Compound  Space group  Functional  Minimum vertical band gap from one-shot GW with spin-orbit coupling [eV]  Lowest direct bandgap relative to the fundamental bandgap (one-shot GW with spin-orbit interaction) [eV]
BeSiSbP  #9  G0W0 from r2SCAN (with r2SCAN's spin-orbit coupling added)  1.48  0.05
ZnSnAsP  I212121  G0W0 from r2SCAN (with r2SCAN's spin-orbit coupling added)  1.15  0.00
AlGeO3  P-31m  G0W0 from r2SCAN (with r2SCAN's spin-orbit coupling added)  6.18  0.00
Ga4GeSb2Te  #121  G0W0 from r2SCAN (with r2SCAN's spin-orbit coupling added)  0.62  0.00
AgMgGaTe3  #20  G0W0 from r2SCAN (with r2SCAN's spin-orbit coupling added)  1.83  0.00
Ca4Bi2O9  P-3c1  G0W0 from r2SCAN (with r2SCAN's spin-orbit coupling added)  3.90  0.08
zinc-blende MgSe  F-43m  G0W0 from r2SCAN (with r2SCAN's spin-orbit coupling added)  4.44  0.00
monoclinic HfMo2O8  #15  G0W0 from r2SCAN (with r2SCAN's spin-orbit coupling added)  4.92  0.10
La2TiO5  Pnma  G0W0 from r2SCAN (with r2SCAN's spin-orbit coupling added)  5.87  0.17
Ag2SiO3  #19  G0W0 from r2SCAN (with r2SCAN's spin-orbit coupling added)  2.34  0.00
RbAlP  #12  G0W0 from r2SCAN (with r2SCAN's spin-orbit coupling added)  1.97  0.47
In2GeTe  #122  G0W0 from r2SCAN (with r2SCAN's spin-orbit coupling added)  0.28  0.00
ZnIn4P4S  R3m  G0W0 from r2SCAN (with r2SCAN's spin-orbit coupling added)  1.37  0.00
Ca2PF  #59  G0W0 from r2SCAN  2.56  0.00
Zn2Si2As3P  #5  G0W0 from r2SCAN (with r2SCAN's spin-orbit coupling added)  1.90  0.00
GaS  #166  G0W0 from r2SCAN (with r2SCAN's spin-orbit coupling added)  2.94  0.28
MgGa2SiN4  #121  G0W0 from r2SCAN (with r2SCAN's spin-orbit coupling added)  4.87  0.19
TiGeTe6  C2/m  G0W0 from r2SCAN (with r2SCAN's spin-orbit coupling added)  0.71  0.12
cubic ZrO2  Fm-3m  G0W0 from r2SCAN (with r2SCAN's spin-orbit coupling added)  5.63  0.34
MgHgSi2P4  #82  G0W0 from r2SCAN (with r2SCAN's spin-orbit coupling added)  2.34  0.04
Ba2Ca2Sb2S  #139  G0W0 from r2SCAN (with r2SCAN's spin-orbit coupling added)  1.31  0.00
AgIn3P2Te2  P-4m2  G0W0 from r2SCAN (with r2SCAN's spin-orbit coupling added)  0.52  0.00
CdGaON  #29  G0W0 from r2SCAN (with r2SCAN's spin-orbit coupling added)  1.86  0.00
Li2SrSnO4  I-42m  G0W0 from r2SCAN (with r2SCAN's spin-orbit coupling added)  5.39  0.00